Relaxed structures from a DFT study of Al on Si's site next to Al on Si's site in SiC (F-43m)

They can include metastable forms and reference structures, such as a clean host or a free molecule. Learned potentials proposed many of the starting structures, and made any amorphous part.

A periodic cell (Al2C128Si126, charge -1, net moment 1 μB), relaxed in HSE06:
256
Lattice="-8.6976 8.6976 8.6976 8.6976 -8.6976 8.6976 8.6976 8.6976 -8.6976" pbc="T T T"
Si 8.677 6.525 -6.514
Si 6.501 8.676 -6.499
C 7.608 5.422 -5.419
C 5.419 7.593 -5.4
Si 4.348 4.347 -4.346
Si 8.695 4.344 -4.344
Si 6.518 6.515 -4.338
Si 4.34 8.693 -4.338
C 7.611 3.256 -3.256
C 5.434 5.428 -3.251
C 9.785 5.435 -3.26
C 3.253 7.608 -3.251
C 7.61 7.608 -3.257
C 5.434 9.785 -3.257
C 3.26 11.959 -3.26
Si 4.344 2.172 -2.172
Si 8.699 2.172 -2.172
Si 2.172 4.347 -2.172
Si 6.522 4.343 -2.17
Si 10.874 4.347 -2.177
Si 4.346 6.521 -2.171
Si 8.698 6.522 -2.174
Si 2.169 8.697 -2.17
Si 6.522 8.697 -2.175
Si 4.348 10.872 -2.174
C 3.257 1.089 -1.087
C 7.61 1.087 -1.085
C 5.435 3.259 -1.085
C 9.788 3.259 -1.087
C 3.261 5.436 -1.086
C 7.612 5.434 -1.086
C 1.085 7.61 -1.085
C 5.436 7.61 -1.086
C 3.259 9.786 -1.086
Si 4.341 0.003 0
Si 8.699 0.001 0.001
Si 13.048 -0.005 0.016
Si 2.172 2.179 0.016
Si 6.521 2.173 0.001
Si 10.88 2.171 0
Si 0.004 4.347 0.016
Si 8.7 4.346 -0.001
Si 4.35 4.351 0.002
Si 2.177 6.525 0.002
Si 6.525 6.523 -0.001
Si -0.002 8.695 0.001
Si 4.349 8.699 -0.001
Si 2.171 10.875 -0.001
Al -0.007 0.006 0.055
C 3.254 -1.081 1.088
C 7.609 -1.084 1.085
C 16.244 -1.137 1.149
C 14.084 1.023 1.149
C 5.433 1.089 1.087
C 9.787 1.086 1.087
C 1.137 1.151 1.149
C -1.024 3.311 1.149
C 3.273 3.275 1.089
C 7.611 3.258 1.085
C 11.966 3.255 1.088
C 1.1 5.447 1.089
C 5.439 5.438 1.085
C 9.788 5.432 1.086
C -1.086 7.608 1.087
C 3.264 7.614 1.085
C 7.612 7.61 1.086
C 1.084 9.785 1.085
C 5.435 9.786 1.086
C -1.089 11.961 1.087
C 3.258 11.962 1.086
C 1.08 14.14 1.088
Si 4.342 -2.168 2.172
Si 8.697 -2.171 2.17
Si 13.043 -2.177 2.182
Si 2.173 0.021 2.183
Si 6.521 0.003 2.172
Si 10.874 -0.003 2.178
Si 0.021 2.196 2.198
Si 4.347 2.177 2.178
Si 8.7 2.171 2.172
Si 13.048 2.153 2.183
Si -2.154 4.347 2.183
Si 6.523 4.346 2.17
Si 10.878 4.342 2.172
Si 2.177 4.351 2.182
Si 0.003 6.521 2.178
Si 4.348 6.523 2.171
Si 8.699 6.52 2.171
Si -2.172 8.695 2.172
Si 2.171 8.697 2.17
Si 6.522 8.697 2.172
Si -0.003 10.874 2.172
Si 4.345 10.874 2.171
Si -2.178 13.048 2.178
Si 2.168 13.053 2.172
C 3.258 -3.259 3.259
C 11.955 -3.266 3.265
C 1.085 -1.085 3.264
C 5.435 -1.083 3.258
C 9.782 -1.088 3.263
C -1.087 1.087 3.269
C 3.275 1.09 3.279
C 7.61 1.087 3.261
C 11.946 1.085 3.279
C -3.26 3.259 3.264
C 1.104 3.278 3.297
C 5.438 3.263 3.263
C 9.785 3.257 3.258
C -1.085 5.449 3.279
C 3.266 5.44 3.266
C 7.611 5.429 3.253
C -3.258 7.61 3.258
C 1.088 7.613 3.263
C 5.434 7.608 3.254
C -1.088 9.785 3.261
C 3.255 9.785 3.253
C -3.263 11.957 3.263
C 1.083 11.96 3.258
Si 4.346 -4.346 4.346
Si 2.17 -2.171 4.347
Si 6.522 -2.169 4.342
Si -0.003 0.002 4.348
Si -2.172 2.172 4.348
Si -4.345 4.345 4.347
Si 8.698 4.343 4.342
Si 6.521 6.514 4.336
Si 4.34 8.695 4.336
Si 2.169 10.873 4.342
Si 10.87 -2.175 4.352
Si 4.353 0.002 4.354
Si 8.697 0 4.35
Si 2.182 2.179 4.36
Si 6.524 2.175 4.35
Si 10.867 2.172 4.354
Si 4.35 4.349 4.352
Si 0.005 4.357 4.36
Si -2.173 6.528 4.354
Si 2.175 6.525 4.352
Si 0 8.698 4.35
Si -2.175 10.871 4.35
C 5.437 -3.251 5.422
C 9.784 -3.262 5.435
C 3.262 -1.088 5.437
C 7.61 -1.088 5.436
C 1.089 1.087 5.441
C 5.441 1.086 5.442
C 9.779 1.088 5.442
C -1.088 3.264 5.441
C 3.269 3.264 5.446
C 7.61 3.262 5.436
C -3.262 5.437 5.437
C 1.089 5.444 5.446
C 5.436 5.436 5.435
C 9.784 5.425 5.422
C -1.088 7.616 5.442
C 3.261 7.611 5.435
C 7.61 7.593 5.409
C -3.263 9.785 5.436
C 1.088 9.784 5.436
C 5.418 9.784 5.409
C -5.436 11.959 5.435
C 3.251 11.958 5.422
Si 6.52 -4.347 6.514
Si 4.35 -2.177 6.521
Si 8.696 -2.179 6.525
Si 2.175 -0.001 6.523
Si 6.525 -0.002 6.526
Si 0 2.175 6.523
Si 4.354 2.175 6.528
Si 8.695 2.176 6.526
Si -2.175 4.35 6.523
Si 2.177 4.351 6.527
Si 6.525 4.353 6.525
Si 10.87 4.351 6.521
Si -4.351 6.525 6.521
Si 0 6.528 6.528
Si 4.35 6.525 6.526
Si 8.7 6.521 6.514
Si -2.177 8.7 6.526
Si 2.179 8.699 6.525
Si 6.507 8.682 6.485
Si 4.347 10.874 6.514
C 5.403 -5.403 7.544
C 9.785 -5.435 7.608
C 3.261 -3.261 7.61
C 7.612 -3.266 7.61
C 1.088 -1.088 7.611
C 5.438 -1.09 7.611
C -1.088 1.087 7.611
C 3.264 1.086 7.612
C 7.61 1.087 7.613
C -3.263 3.262 7.611
C 1.087 3.262 7.611
C 5.438 3.262 7.612
C 9.782 3.264 7.611
C -5.436 5.435 7.61
C -1.089 5.438 7.612
C 3.261 5.436 7.612
C 7.608 5.44 7.61
C -3.265 7.613 7.611
C 1.088 7.613 7.612
C 5.435 7.609 7.608
C 3.265 9.782 7.61
Si 4.358 -4.359 8.692
Si 2.176 -2.177 8.697
Si 6.526 -2.183 8.697
Si 0 -0.001 8.697
Si 4.352 -0.003 8.697
Si -2.175 2.175 8.697
Si 2.174 2.173 8.697
Si 6.524 2.176 8.698
Si -0.002 4.349 8.697
Si 4.346 4.347 8.7
Si -4.351 4.351 8.697
Si 8.694 4.357 8.697
Si -6.533 6.533 8.693
Si -2.177 6.526 8.697
Si 2.172 6.521 8.7
Si 6.518 6.525 8.714
Al 6.529 -6.53 8.752
C 5.442 -3.269 9.786
C 3.265 -1.09 9.784
C 1.087 1.085 9.783
C 5.439 1.086 9.783
C -1.089 3.262 9.783
C 3.259 3.258 9.783
C -3.265 5.439 9.784
C 1.083 5.433 9.783
C 5.422 5.425 9.787
C 3.25 7.597 9.787
Si 4.355 -2.181 10.869
Si 2.178 -0.002 10.869
Si 0 2.175 10.869
Si 4.352 2.174 10.868
Si 2.174 4.349 10.869
Si -2.177 4.352 10.869
C 3.265 -3.265 11.956
C 1.09 -1.09 11.953
C -1.088 1.087 11.954
C 3.268 1.086 11.95
C -3.265 3.264 11.953
C 1.089 3.263 11.952
C -1.088 5.442 11.95
Si 2.177 -2.178 13.043
Si 0.001 -0.002 13.039
Si 4.354 -0.001 13.04
Si -2.176 2.176 13.039
Si 2.183 2.177 13.034
Si 0.002 4.358 13.034
C 3.272 -1.086 14.12
C 1.104 1.088 14.107
C -1.087 3.279 14.107
Si 2.176 -0.003 15.211
Si 0.015 2.19 15.182
C -1.087 1.086 16.143
C 1.12 -1.121 16.242

A periodic cell (Al2C128Si126, charge -2), relaxed in HSE06:
256
Lattice="-8.6976 8.6976 8.6976 8.6976 -8.6976 8.6976 8.6976 8.6976 -8.6976" pbc="T T T"
C 7.609 5.422 -5.422
C 5.422 7.61 -5.423
Si 6.52 6.521 -4.352
Si 4.346 4.345 -4.346
Si 8.695 4.346 -4.346
C 3.261 3.261 -3.26
C 7.611 3.257 -3.256
C 11.944 3.277 -3.263
C 5.434 5.434 -3.259
C 9.78 5.44 -3.261
C 3.257 7.612 -3.257
C 7.609 7.611 -3.262
C 5.437 9.784 -3.262
C 3.268 11.952 -3.263
Si 4.341 2.171 -2.17
Si 8.699 2.172 -2.173
Si 2.175 4.35 -2.169
Si 6.522 4.347 -2.173
Si 10.867 4.354 -2.177
Si 4.349 6.525 -2.173
Si 8.695 6.526 -2.177
Si 2.172 8.698 -2.172
Si 6.524 8.697 -2.177
Si 4.352 10.869 -2.175
Si 2.18 13.042 -2.179
C 3.259 1.087 -1.087
C 11.961 1.087 -1.087
C 1.102 3.277 -1.087
C 5.436 3.261 -1.087
C 9.785 3.261 -1.087
C 3.267 5.442 -1.087
C 7.61 5.436 -1.087
C 1.086 7.61 -1.086
C 5.438 7.612 -1.087
C 3.262 9.784 -1.086
C 7.61 9.783 -1.087
C 1.088 11.958 -1.088
Si 4.339 0 -0.001
Si 8.7 0 -0.001
Si 2.172 2.177 0.016
Si 6.521 2.172 -0.002
Si 10.879 2.171 -0.004
Si 0.002 4.343 0.002
Si 8.698 4.347 -0.001
Si 4.353 4.354 0.003
Si 2.176 6.522 0.002
Si 6.525 6.526 0.003
Si 4.349 8.698 0.003
Si 2.172 10.875 -0.001
Si 2.169 15.223 -0.019
C 3.26 -1.087 1.087
C 7.61 -1.085 1.085
C 11.946 -1.088 1.101
C 1.148 1.141 1.149
C 5.435 1.087 1.087
C 9.785 1.086 1.086
C 14.134 1.088 1.086
C -1.087 3.277 1.102
C 3.277 3.277 1.089
C 7.609 3.257 1.082
C 11.959 3.261 1.086
C 1.089 5.439 1.09
C 5.44 5.44 1.087
C 9.786 5.434 1.085
C -1.087 7.61 1.086
C 3.261 7.611 1.087
C 7.612 7.611 1.088
C 1.082 9.785 1.082
C 5.436 9.785 1.088
C -1.088 11.958 1.088
C 3.26 11.96 1.085
C 1.086 14.134 1.086
Si 4.343 -2.17 2.169
Si 8.696 -2.173 2.174
Si 2.175 0.018 2.176
Si 6.52 0.001 2.173
Si 10.87 -0.002 2.177
Si 15.22 -0.016 2.167
Si 0.016 2.177 2.172
Si 4.348 2.177 2.178
Si 8.698 2.171 2.17
Si 13.054 2.168 2.166
Si -2.17 4.35 2.176
Si 6.526 4.346 2.171
Si 10.875 4.345 2.172
Si 2.178 4.351 2.179
Si 0.001 6.522 2.176
Si 4.354 6.528 2.18
Si 8.7 6.521 2.177
Si -2.173 8.697 2.173
Si 2.169 8.7 2.17
Si 6.524 8.698 2.184
Si -0.002 10.875 2.173
Si 4.345 10.875 2.175
Si -2.179 13.042 2.181
Si 2.169 13.052 2.169
Si -0.02 15.223 2.17
C 7.611 5.422 3.248
C 3.245 9.785 3.246
C 3.258 -3.258 3.259
C 7.61 -3.256 3.256
C 11.954 -3.265 3.267
C 1.086 -1.087 3.26
C 5.436 -1.087 3.261
C 9.78 -1.086 3.266
C -1.087 1.087 3.26
C 3.277 1.087 3.278
C 7.609 1.087 3.261
C 11.959 1.087 3.262
C -3.261 3.261 3.261
C 1.089 3.277 3.277
C 5.438 3.263 3.263
C 9.786 3.254 3.255
C -1.088 5.442 3.267
C 3.264 5.44 3.265
C -3.258 7.612 3.258
C 1.086 7.611 3.262
C 5.436 7.611 3.263
C -1.087 9.784 3.262
C -3.264 11.951 3.268
C 1.084 11.96 3.26
Si 8.692 -4.348 4.348
Si 2.169 -2.17 4.343
Si 6.521 -2.175 4.347
Si -0.001 0.001 4.34
Si -2.171 2.171 4.342
Si 2.177 2.177 4.348
Si 10.874 2.172 4.346
Si -4.346 4.345 4.346
Si 8.702 4.345 4.343
Si -2.174 6.525 4.35
Si 10.874 6.518 4.347
Si 4.347 8.715 4.348
Si 2.174 10.875 4.346
Si 4.344 13.048 4.345
Si 10.869 -2.176 4.351
Si 4.353 0.002 4.354
Si 8.695 0 4.351
Si 13.043 -0.002 4.35
Si 6.524 2.177 4.351
Si 0.002 4.354 4.353
Si 4.354 4.355 4.354
Si 2.18 6.528 4.354
Si 6.542 6.525 4.353
Si 0.002 8.698 4.35
Si 8.697 8.682 4.357
Si -2.176 10.869 4.353
Si 6.506 10.875 4.351
C 7.61 -5.42 5.421
C 5.433 -3.258 5.434
C 9.785 -3.26 5.436
C 3.261 -1.087 5.436
C 7.609 -1.087 5.437
C 1.086 1.087 5.435
C 5.441 1.087 5.441
C 9.784 1.087 5.437
C -1.088 3.262 5.436
C 3.263 3.263 5.439
C 7.611 3.261 5.435
C -3.26 5.434 5.435
C 1.086 5.441 5.441
C 5.437 5.437 5.437
C 9.799 5.408 5.422
C -5.424 7.609 5.423
C -1.088 7.612 5.438
C 3.263 7.611 5.437
C 7.664 7.555 5.385
C -3.262 9.783 5.438
C 1.088 9.785 5.436
C 5.374 9.839 5.375
Si 8.681 -6.519 6.539
Si 6.52 -4.355 6.521
Si 4.347 -2.175 6.522
Si 8.696 -2.178 6.524
Si 2.173 0.001 6.521
Si 6.525 0 6.525
Si -0.002 2.172 6.521
Si 4.35 2.177 6.524
Si 8.697 2.178 6.523
Si -2.174 4.347 6.522
Si 2.171 4.346 6.526
Si 6.526 4.358 6.526
Si -4.352 6.521 6.521
Si 0.002 6.526 6.526
Si 4.353 6.525 6.543
Si 8.714 6.521 6.507
Si -2.177 8.697 6.524
Si 2.183 8.698 6.524
Al 6.526 8.709 6.526
Si 4.35 10.875 6.507
C 7.61 -7.5 7.611
C 5.421 -5.421 7.61
C 3.256 -3.256 7.611
C 7.61 -3.262 7.61
C 1.085 -1.085 7.61
C 5.437 -1.087 7.61
C 3.261 1.087 7.61
C 7.61 1.088 7.61
C -3.257 3.257 7.611
C 1.082 3.257 7.61
C 5.435 3.261 7.611
C -5.423 5.422 7.61
C -1.088 5.436 7.611
C 3.247 5.422 7.611
C 7.61 5.435 7.61
C -3.263 7.611 7.609
C 1.088 7.611 7.612
C 9.836 7.555 7.556
C -1.088 9.783 7.611
C 5.384 7.555 7.665
Al 8.694 -8.686 8.694
Si 6.539 -6.519 8.682
Si 4.347 -4.348 8.693
Si 2.173 -2.173 8.697
Si 6.524 -2.179 8.697
Si -0.001 0 8.7
Si 4.35 0 8.696
Si 8.696 0 8.696
Si -2.173 2.172 8.7
Si 2.17 2.171 8.699
Si 6.523 2.178 8.698
Si -4.346 4.346 8.695
Si -0.001 4.347 8.699
Si 4.342 4.345 8.702
Si 8.694 4.358 8.695
Si -2.177 6.526 8.695
Si 2.177 6.521 8.701
Si 6.507 6.521 8.714
Si 4.356 8.682 8.698
C 5.435 -3.26 9.785
C 3.265 -1.086 9.781
C 1.085 1.086 9.785
C 5.436 1.087 9.784
C -1.088 3.262 9.785
C 3.254 3.254 9.787
C -3.261 5.44 9.78
C 1.084 5.434 9.786
C 5.421 5.408 9.799
C 7.556 7.555 9.836
Si 4.351 -2.176 10.87
Si 2.177 -0.002 10.871
Si -0.004 2.171 10.879
Si 4.346 2.172 10.875
Si 2.171 4.345 10.875
Si -2.178 4.354 10.868
Si 4.346 6.518 10.874
C 1.1 -1.088 11.947
C -3.264 3.277 11.944
C 3.266 -3.265 11.955
C -1.088 1.087 11.961
C 3.262 1.087 11.959
C 1.086 3.261 11.96
Si 4.35 -0.002 13.044
Si 2.166 2.168 13.055
C 1.086 1.088 14.135
Si 2.166 -0.016 15.221

A periodic cell (Al2C128Si126, charge -1, net moment 1 μB), relaxed in DD-r2SCAN (15.3% exact exchange):
256
Lattice="-8.6887 8.6887 8.6887 8.6887 -8.6887 8.6887 8.6887 8.6887 -8.6887" pbc="T T T"
Si 8.666 6.518 -6.508
Si 6.494 8.667 -6.493
C 7.599 5.417 -5.413
C 5.412 7.586 -5.395
Si 4.342 4.343 -4.341
Si 8.685 4.34 -4.339
Si 6.51 6.508 -4.333
Si 4.335 8.683 -4.333
C 7.602 3.253 -3.252
C 9.774 5.43 -3.257
C 7.601 7.6 -3.253
C 5.427 9.775 -3.253
C 3.256 11.947 -3.257
C 5.427 5.422 -3.247
C 3.249 7.6 -3.247
Si 4.339 2.17 -2.169
Si 8.689 2.17 -2.169
Si 2.169 4.343 -2.169
Si 6.515 4.339 -2.167
Si 10.861 4.343 -2.174
Si 4.341 6.514 -2.168
Si 8.688 6.516 -2.172
Si 2.166 8.688 -2.167
Si 6.515 8.688 -2.172
Si 4.342 10.861 -2.172
C 3.253 1.088 -1.086
C 7.601 1.086 -1.083
C 11.95 1.084 -1.086
C 5.428 3.256 -1.083
C 9.776 3.256 -1.085
C 3.257 5.43 -1.084
C 7.603 5.428 -1.084
C 1.083 7.602 -1.083
C 5.429 7.602 -1.085
C 3.255 9.776 -1.084
Si 4.335 0.003 0
Si 8.69 0.001 0.001
Si 13.034 -0.004 0.017
Si 2.169 2.176 0.017
Si 6.513 2.171 0.001
Si 10.868 2.169 0
Si 0.003 4.342 0.017
Si 4.345 4.347 0.003
Si 8.69 4.341 0
Si 2.173 6.518 0.003
Si 6.517 6.516 0
Si -0.003 8.687 0.001
Si 4.343 8.69 0
Si 2.168 10.863 0
Al -0.006 0.005 0.056
C 3.25 -1.08 1.087
C 7.601 -1.083 1.085
C 16.227 -1.135 1.148
C 14.069 1.023 1.148
C 1.134 1.149 1.148
C 5.427 1.088 1.087
C 9.776 1.085 1.087
C -1.024 3.307 1.148
C 3.268 3.272 1.089
C 7.602 3.255 1.085
C 11.953 3.252 1.088
C 1.098 5.442 1.089
C 5.433 5.433 1.085
C 9.777 5.427 1.085
C -1.086 7.6 1.087
C 3.259 7.606 1.085
C 7.603 7.602 1.085
C 1.082 9.775 1.085
C 5.429 9.776 1.085
C 3.254 11.95 1.085
C 1.078 14.126 1.087
Si 4.337 -2.166 2.17
Si 8.687 -2.169 2.169
Si 13.029 -2.175 2.18
Si 2.169 0.021 2.181
Si 6.513 0.003 2.171
Si 10.861 -0.003 2.176
Si 0.02 2.194 2.196
Si 4.341 2.175 2.176
Si 8.69 2.169 2.171
Si 13.034 2.151 2.181
Si -2.152 4.343 2.181
Si 2.174 4.347 2.18
Si 6.515 4.341 2.169
Si 10.866 4.338 2.17
Si 0.002 6.515 2.176
Si 4.343 6.516 2.17
Si 8.69 6.513 2.169
Si -2.17 8.686 2.171
Si 2.168 8.689 2.169
Si 6.515 8.688 2.17
Si -0.004 10.863 2.171
Si 4.34 10.863 2.169
Si -2.176 13.035 2.176
Si 2.165 13.04 2.17
C 3.254 -3.255 3.256
C 7.601 -3.252 3.25
C 11.941 -3.263 3.263
C 1.083 -1.084 3.261
C 5.429 -1.082 3.255
C 9.771 -1.087 3.26
C -1.087 1.086 3.266
C 3.27 1.089 3.276
C 7.601 1.086 3.259
C 11.932 1.083 3.276
C -3.257 3.256 3.261
C 1.102 3.275 3.294
C 5.432 3.259 3.26
C 9.774 3.254 3.255
C -1.084 5.444 3.276
C 3.262 5.435 3.263
C 7.602 5.424 3.25
C -3.255 7.602 3.255
C 1.086 7.605 3.26
C 5.428 7.601 3.252
C -1.087 9.775 3.259
C 3.251 9.775 3.25
C -3.261 11.944 3.26
C 1.081 11.948 3.255
Si 4.34 -4.341 4.341
Si 2.167 -2.168 4.343
Si 6.514 -2.167 4.338
Si 10.858 -2.173 4.348
Si -0.004 0.002 4.344
Si 4.347 0.002 4.35
Si 8.687 0 4.347
Si -2.171 2.17 4.344
Si 6.516 2.173 4.347
Si 10.855 2.17 4.35
Si -4.342 4.34 4.343
Si 4.345 4.345 4.348
Si 8.689 4.339 4.338
Si -2.171 6.521 4.35
Si 2.172 6.518 4.348
Si 6.513 6.508 4.333
Si -0.001 8.689 4.347
Si 4.334 8.687 4.333
Si -2.174 10.86 4.347
Si 2.166 10.862 4.338
Si 2.179 2.177 4.356
Si 0.004 4.352 4.356
C 11.946 -5.431 5.43
C 9.773 -3.259 5.43
C 5.43 -3.248 5.417
C 3.258 -1.086 5.432
C 7.602 -1.087 5.431
C 1.087 1.086 5.436
C 5.435 1.085 5.436
C 9.768 1.087 5.436
C -1.087 3.26 5.436
C 3.265 3.261 5.441
C 7.601 3.259 5.431
C -3.259 5.431 5.432
C 1.087 5.438 5.441
C 5.43 5.431 5.43
C 9.773 5.42 5.417
C -1.088 7.608 5.436
C 3.257 7.603 5.43
C 7.601 7.585 5.405
C -3.26 9.775 5.431
C 1.086 9.775 5.431
C 5.412 9.775 5.405
C 3.247 11.946 5.417
Si 6.512 -4.343 6.508
Si 4.345 -2.174 6.515
Si 8.686 -2.177 6.519
Si 2.172 0 6.517
Si 6.518 -0.002 6.52
Si -0.001 2.173 6.516
Si 4.348 2.173 6.521
Si 8.685 2.174 6.52
Si -2.174 4.345 6.517
Si 2.174 4.347 6.521
Si 6.517 4.349 6.519
Si 10.858 4.346 6.515
Si -4.347 6.518 6.515
Si 0 6.522 6.521
Si 4.345 6.518 6.52
Si 8.691 6.515 6.508
Si -2.175 8.691 6.52
Si 2.176 8.691 6.519
Si 6.5 8.673 6.478
Si 4.342 10.864 6.508
C 5.397 -5.399 7.539
C 9.774 -5.43 7.6
C 3.256 -3.258 7.602
C 7.603 -3.262 7.603
C 1.086 -1.087 7.604
C 5.431 -1.089 7.604
C -1.087 1.086 7.604
C 3.259 1.085 7.604
C 7.601 1.086 7.606
C -3.26 3.259 7.604
C 1.085 3.258 7.604
C 5.432 3.259 7.605
C 9.771 3.261 7.604
C -5.431 5.43 7.602
C -1.089 5.433 7.604
C 3.257 5.43 7.605
C 7.599 5.434 7.603
C -3.262 7.605 7.604
C 1.086 7.605 7.605
C 5.428 7.602 7.6
Al 6.52 -6.521 8.745
Si 4.353 -4.354 8.683
Si 2.173 -2.174 8.688
Si 6.518 -2.18 8.689
Si -0.001 -0.001 8.688
Si 4.346 -0.003 8.688
Si -2.174 2.173 8.688
Si 2.171 2.171 8.688
Si 6.517 2.174 8.69
Si -4.348 4.347 8.688
Si -0.003 4.344 8.688
Si 4.341 4.343 8.692
Si 8.685 4.352 8.689
Si -6.528 6.527 8.683
Si -2.176 6.519 8.688
Si 2.169 6.514 8.692
Si 6.511 6.519 8.706
C 5.436 -3.265 9.776
C 3.261 -1.089 9.774
C 1.085 1.084 9.774
C 5.432 1.085 9.774
C -1.089 3.259 9.774
C 3.255 3.255 9.773
C 7.6 3.26 9.775
C -3.262 5.434 9.774
C 1.081 5.428 9.773
C 5.416 5.419 9.778
C 3.246 7.589 9.778
Si 4.35 -2.179 10.858
Si 2.175 -0.002 10.858
Si -0.001 2.173 10.859
Si 4.346 2.172 10.858
Si -2.176 4.348 10.858
Si 2.171 4.344 10.859
C 3.26 -3.262 11.944
C 1.088 -1.089 11.941
C -1.087 1.086 11.942
C 3.263 1.085 11.939
C -3.263 3.261 11.941
C 1.087 3.26 11.94
Si 2.174 -2.175 13.03
Si 0.001 -0.002 13.026
Si 4.348 -0.001 13.027
Si -2.175 2.174 13.026
Si 2.18 2.174 13.021
Si 0.001 4.353 13.021
C 3.267 -1.085 14.106
C 1.102 1.086 14.093
C -1.087 3.275 14.093
Si 2.173 -0.004 15.197
Si 0.015 2.188 15.166
C -1.087 1.086 16.127
C 1.117 -1.118 16.227
